| crystal | space group | case | functional | remark | result |
|---|---|---|---|---|---|
| amorphous 1:3:6 indium-gallium-zinc oxide | - | O atom (bonded to 2 In, 1 Ga and 1 Zn at 1.87 to 2.27 Å), quenched, defect-free, sample ID 1 | HSE06 on r2SCAN geometries | such values missed their lab check; a learned potential made the glass | quadrupole coupling C_Q of ¹⁷O 5.68 MHz |
| clean CoSi$_{2}$(111) with the surface stacking sequence Si/Co/Si | - | O atom (bonded to C; one of 3 alike) of intact adsorbed Co(CO)3(NO), θ = 0.91 nm⁻² | RPBE ΔSCF on r2SCAN+rVV10 geometries | its lab check passed, but had no case like this; at best metastable, as a reacted form is lower | core-level O 1s binding energy (from the Fermi level, calibrated to one measured line) 532.79 eV |
| amorphous phase of InGaZnO$_{4}$ (270 K/ps quench) | - | In atom (neighbours O at 2.13, 2.13, 2.20 and 2.30 Å; H at 1.72 Å; nearest metal Zn at 3.19 Å; 1.72 Å from the defect) at interstitial H (charge -1; as H on metal; nearest metals In at 1.7 Å, Zn at 3.0 Å, Ga at 3.2 Å, Zn at 3.4 Å and Zn at 3.5 Å) | LAK ΔSCF on r2SCAN geometries | not checked against measurements; a learned potential made the glass; usually not the lowest form at this charge; without the cell's charged background, about 0.2 eV higher per unit of positive charge | core-level In 3d binding-energy shift (relative to its element's mean in the defect-free film) -0.08 eV |
| gas-phase reaction Y(OtBu)3 → Y(OH)(OtBu)2 + Me2C=CH2 | - | - | transition-state theory on ωB97M(2)//PBE0-D3(BJ) | not checked against measurements | log10 of the high-pressure rate constant in s⁻¹ (200 °C) -17.8; log10 of the high-pressure rate constant in s⁻¹ (300 °C) -12.4; log10 of the high-pressure rate constant in s⁻¹ (400 °C) -8.6 |
| wurtzite AlN | P63mc | W on Al's site, in its lowest form at each charge | r²SCAN | not checked against measurements | relaxation volume (charge +2, Fermi level at the valence band top) 5.9 Å³; relaxation volume (charge +2, Fermi level at the conduction band bottom) 19.4 Å³; slope of the formation energy with tensile biaxial strain in the (001) plane (charge +2, Fermi level at the valence band top) 19 meV/%; slope of the formation energy with tensile strain under uniaxial stress along [100] (charge +2, Fermi level at the valence band top, minimum over orientations) -9 meV/%; slope of the formation energy with tensile strain under uniaxial stress along [100] (charge +2, Fermi level at the valence band top, maximum over orientations) 14 meV/% |
| the aqueous equilibrium [Hf(OH)2(H2O)6]²⁺ + HF ⇌ [HfF(OH)(H2O)5]²⁺ + 2 H2O | - | - | DLPNO-CCSD(T)/CBS//B3LYP-D4 plus ωB97M-V/SMD solvation with no outer waters | not checked against measurements, and ωB97M-V/SMD's mean absolute error on binding constants is 8.1 log units | log10 of the equilibrium constant at 25 °C 13.0 |
| RuO2 adsorbed on Ru/Si-terminated CsCl-type RuSi(110) | - | - | detailed balance with unit sticking on rev-vdW-DF2 | this method missed its lab check on binding energies; the surface itself rearranges | log10 of the desorption rate constant in s⁻¹ (200 °C) -33.7; log10 of the desorption rate constant in s⁻¹ (300 °C) -24.7; log10 of the desorption rate constant in s⁻¹ (400 °C) -18.4 |
| germanium Ge-Ge bond oxidation (aqueous, oxidizer HOCl, cluster model Ge(GeH$_{3}$)(OH)$_{2}$-GeH$_{3}$) | - | multistep oxidation in 1 M etchant with 3 extra explicit solvent waters | LC-ωPBE-D3(BJ)/SMD//B3LYP-D4 | this method missed its lab check | Gibbs energy of the reactant complex relative to the separated reactants (25 °C) 13.5 kJ/mol; Gibbs energy of the first transition state relative to the separated reactants (Ge-O forms and 3 H transfers, 25 °C) 76.1 kJ/mol; Gibbs energy of the intermediate relative to the separated reactants (adduct, 25 °C) 25.9 kJ/mol; Gibbs energy of the second transition state relative to the separated reactants (Ge-O forms, Ge-Ge breaks and O-Cl breaks, 25 °C) 131.1 kJ/mol; Gibbs energy of the product complex relative to the separated reactants (25 °C) -296.2 kJ/mol |